{"formula": "In2Si2O7", "sg": "C2/m", "case": "Fe substituting for Si, 1 in 8", "xc": "DFT-r2SCAN", "net μ_spin per cell [μ_B]": 4, "maximum spin magnetic moment on a single atom [μ_B]": 3.035}
{"formula": "Cd2P2O7 (cadmium pyrophosphate)", "sg": "P-1, No. 2", "case": "neutral phosphorus monovacancy (V_P) (site 1 of 2), 44 atoms per supercell", "xc": "DFT-r2SCAN", "net μ_spin per cell [μ_B]": 1, "maximum spin magnetic moment on a single atom [μ_B]": 0.335}
{"formula": "beta-vanadium(V) oxide", "case": "selenium replacing vanadium (Se_V) (4-fold site), on 1 of 8 sublattice sites", "xc": "r²SCAN+D3(BJ)", "net μ_spin per cell [μ_B]": 1, "maximum spin magnetic moment on a single atom [μ_B]": 0.122}
{"formula": "Cd3 Mg1 Se4", "sg": "P3m1, No. 156", "case": "antimony replacing selenium (Sb_Se) (site 1 of 4), on 1 of 16 sublattice sites", "xc": "DFT-r2SCAN", "remark": "doubtful: the moment doesn't fit the electron count, so bands are partly filled on this k-mesh", "net μ_spin per cell [μ_B]": 0.778, "maximum spin magnetic moment on a single atom [μ_B]": 0.251}